DFT results

## In4SeS4 (space group C2/m)
PET-MAD-S 1.6 (machine-learned potential) results
cell volume per atom: 23 Å^3/atom

## Co4NiPt (space group P-6m2, no. 187)
HSE06 results
cell volume per atom: 13 Å^3/atom

## NbS2Se2Sn (space group R3m, no. 160), at 3 GPa
r2SCAN+rVV10 results
cell volume per atom: 21 Å^3/atom

## ClHMnO (space group Cmc21, no. 36)
SevenNet-l3i5 (machine-learned potential) results
cell volume per atom: 15 Å^3/atom